{"formula": "slab of orthorhombic Hf0.5Zr0.5O2 between the (001) faces of two tungsten electrodes, with a further 6.0 O atoms per square nanometre", "case": "O vacancy (2.1 Å into the orthorhombic Hf0.5Zr0.5O2 from the electrode's outer plane that the polarization points towards; nearest its centre are O at 1.8 Å, Zr at 2.2 Å and Zr at 2.3 Å) in a stack", "xc": "PBEsol on r²SCAN geometries", "remark": "atoms' shifts narrowly missed their lab check; one small model of the interface; the stack has a lower, rebuilt form", "initial-state O 1s BE with the defect minus that without it, for one atom 1.8 Å from the defect center [eV]": 0.40, "initial-state Zr 3d BE with the defect minus that without it, for one atom 2.2 Å from the defect center [eV]": 0.20, "initial-state Zr 3d BE with the defect minus that without it, for one atom 2.3 Å from the defect center [eV]": 0.29, "initial-state O 1s BE with the defect minus that without it, for one atom 2.3 Å from the defect center [eV]": 0.60, "initial-state W 4f BE with the defect minus that without it, for one atom 2.4 Å from the defect center [eV]": -0.17, "change in O 1s binding energy on introducing the defect (initial-state model, single atom, lower in value of 2 kinds of site 2.6 Å from the defect centre) [eV]": 0.11}
{"formula": "Al2O3 on As-terminated GaAs(001)", "case": "As dangling bond (backed by two Ga and one As) (charge -1; 0.7 Å into the GaAs from the interface; nearest its centre are As at 0.0 Å, As at 2.5 Å and Ga at 2.5 Å) in a stack", "xc": "PBEsol on HSE06 geometries", "remark": "atoms' shifts narrowly missed their lab check; one small model of the interface", "defect-induced initial-state O 1s binding-energy shift averaged over 2 atoms 3.6 Å from the defect center [eV]": -0.49, "initial-state As 3d BE with the defect minus that without it, for one atom 3.8 Å from the defect center [eV]": -0.20, "initial-state As 3d BE with the defect minus that without it, for one atom 3.9 Å from the defect center [eV]": -0.20, "defect-induced initial-state Ga 2p binding-energy shift averaged over 2 atoms 3.9 Å from the defect center [eV]": -0.21, "initial-state As 3d BE with the defect minus that without it, for one atom 4.0 Å from the defect center [eV]": -0.22, "defect-induced initial-state O 1s binding-energy shift averaged over 2 atoms 4.0 Å from the defect center [eV]": -0.22}
{"formula": "m-phase HfO2(001) on an amorphous SiO2 layer", "case": "O vacancy (charge +2; 5.9 Å into the monoclinic HfO2 from the interface; nearest its centre are O at 2.1 Å, Hf at 2.3 Å and Hf at 2.3 Å) in a stack", "xc": "PBEsol on HSE06 geometries", "remark": "atoms' shifts narrowly missed their lab check; one small model of the interface", "change in O 1s binding energy on introducing the defect (initial-state model, single atom, higher in value of 2 kinds of site 2.7 Å from the defect centre) [eV]": 0.53, "defect-induced O 1s core-level binding energy shift (initial-state approximation, mean of 2 atoms at 2.9 Å from the defect centre, lower-valued of 2 groups there) [eV]": 0.40, "change in O 1s binding energy on introducing the defect (initial-state model, single atom, higher in value of 2 kinds of site 2.9 Å from the defect centre) [eV]": 0.47, "initial-state O 1s BE with the defect minus that without it, for one atom 3.0 Å from the defect center [eV]": 0.36, "initial-state O 1s BE with the defect minus that without it, for one atom 3.4 Å from the defect center [eV]": 0.33, "change in Hf 4f binding energy on introducing the defect (initial-state model, single atom, lower in value of 2 kinds of site 3.6 Å from the defect centre) [eV]": 0.32}
{"formula": "SiO2/Si(110) interface", "case": "interstitial O (charge 0; 0.7 Å into the Si from the interface; nearest its centre are O at 0.0 Å, Si at 1.6 Å and Si at 1.6 Å) in a stack", "xc": "PBEsol on HSE06 geometries", "remark": "atoms' shifts narrowly missed their lab check; one small model of the interface", "change in O 1s binding energy on introducing the defect (initial-state model, single atom, higher in value of 2 kinds of site 3.8 Å from the defect centre) [eV]": 0.08, "initial-state Si 2p BE with the defect minus that without it, for one atom 3.8 Å from the defect center [eV]": 0.05, "initial-state Si 2p BE with the defect minus that without it, for one atom 4.1 Å from the defect center [eV]": -0.01}
{"formula": "HfO2 on SiO2/Si(110)", "case": "interstitial H (charge -1; 3.7 Å into the amorphous HfO2 from the SiO2/HfO2 interface nearest the channel's lower face; nearest its centre are H at 0.0 Å, Hf at 2.0 Å and Hf at 2.1 Å) in a stack", "xc": "PBEsol on HSE06 geometries", "remark": "atoms' shifts narrowly missed their lab check; one small model of the interface; includes a wider rearrangement of the stack", "initial-state O 1s BE with the defect minus that without it, for one atom 3.4 Å from the defect center [eV]": 0.05, "change in O 1s binding energy on introducing the defect (initial-state model, single atom, lower in value of 2 kinds of site 3.7 Å from the defect centre) [eV]": -0.06, "change in O 1s binding energy on introducing the defect (initial-state model, single atom, higher in value of 2 kinds of site 3.7 Å from the defect centre) [eV]": 0.00, "initial-state Hf 4f BE with the defect minus that without it, for one atom 3.9 Å from the defect center [eV]": 0.03}
{"formula": "a-HfO2/a-InGa3Zn2O8 stack", "case": "O vacancy with added N (charge +4; spin moment 1 μB; at the interface; nearest its centre are N at 0.0 Å, O at 1.3 Å and O at 1.4 Å) in a stack", "xc": "PBEsol on HSE06 geometries", "remark": "atoms' shifts narrowly missed their lab check; one small model of the interface; includes a wider rearrangement of the stack; atoms move off their sites", "initial-state O 1s BE with the defect minus that without it, for one atom 1.3 Å from the defect center [eV]": 2.71, "initial-state O 1s BE with the defect minus that without it, for one atom 1.4 Å from the defect center [eV]": 2.34, "initial-state Hf 4f BE with the defect minus that without it, for one atom 2.4 Å from the defect center [eV]": 0.51, "initial-state O 1s BE with the defect minus that without it, for one atom 2.5 Å from the defect center [eV]": 0.72, "initial-state O 1s BE with the defect minus that without it, for one atom 2.6 Å from the defect center [eV]": 0.40, "initial-state Hf 4f BE with the defect minus that without it, for one atom 2.6 Å from the defect center [eV]": 0.61}
{"formula": "a-HfO2/a-Al2O3 stack", "case": "O vacancy (charge +2; 3.1 Å into the amorphous Al2O3 from the interface; nearest its centre are O at 1.2 Å, Al at 1.7 Å and Al at 1.9 Å) in a stack", "xc": "PBEsol on HSE06 geometries", "remark": "atoms' shifts narrowly missed their lab check; one small model of the interface; atoms move off their sites; the defect has rebonded away from its first site", "initial-state O 1s BE with the defect minus that without it, for one atom 1.2 Å from the defect center [eV]": 1.26, "initial-state Al 2p BE with the defect minus that without it, for one atom 1.7 Å from the defect center [eV]": 1.20, "initial-state Al 2p BE with the defect minus that without it, for one atom 1.9 Å from the defect center [eV]": 0.54, "defect-induced initial-state O 1s binding-energy shift averaged over 2 atoms 2.4 Å from the defect center [eV]": 1.06, "initial-state O 1s BE with the defect minus that without it, for one atom 2.5 Å from the defect center [eV]": 0.70, "initial-state Al 2p BE with the defect minus that without it, for one atom 2.6 Å from the defect center [eV]": 1.20}
{"formula": "Si4O5N2/Si(001) interface", "case": "interstitial O (charge 0; 0.5 Å into the Si from the interface; nearest its centre are O at 0.0 Å, Si at 1.6 Å and Si at 1.7 Å) in a stack", "xc": "PBEsol on HSE06 geometries", "remark": "atoms' shifts narrowly missed their lab check; one small model of the interface", "initial-state O 1s BE with the defect minus that without it, for one atom 3.1 Å from the defect center [eV]": -0.08, "initial-state O 1s BE with the defect minus that without it, for one atom 3.2 Å from the defect center [eV]": -0.02, "initial-state Si 2p BE with the defect minus that without it, for one atom 3.2 Å from the defect center [eV]": -0.15, "initial-state O 1s BE with the defect minus that without it, for one atom 3.3 Å from the defect center [eV]": 0.03, "change in Si 2p binding energy on introducing the defect (initial-state model, single atom, lower in value of 2 kinds of site 3.4 Å from the defect centre) [eV]": 0.00, "change in Si 2p binding energy on introducing the defect (initial-state model, single atom, higher in value of 2 kinds of site 3.4 Å from the defect centre) [eV]": 0.15}